| formula | space group | theory | calculated energy gap within Hubbard-I (either gapless or with a 4f level as a gap edge) [eV] |
|---|---|---|---|
| MgEuCsF6 | Imma | PBEsol with Hubbard-I f levels | 4.5 |